First-principles data

## bare GaP (110) surface, reaction As2(g) → As2* (adsorption of a growth species), periodic cell with a 1.25 nm² cross section
r²SCAN+rVV10 results
remark: not checked against measurements
adsorption energy (negative if bound): -1.42 eV